r²SCAN run on zinc-blende Ge0.5Si0.5(311) surface (remark: may be polar) finished: γ_surf = 1.5 J m⁻²